Calculated properties

Formula; Symmetry; Functional; Remark; Maximum zone-center phonon frequency (no LO-TO splitting) [cm⁻¹]
Cs4MgGe3Cl12; R3m; r2SCAN+rVV10; without LO-TO splitting; 305
Na2HfF6; P-31m; r2SCAN; without LO-TO splitting; 589
CsHfF5; Cm; r2SCAN; without LO-TO splitting; 583
Bi(BF4)F2; P21; r2SCAN+rVV10; without LO-TO splitting; 1096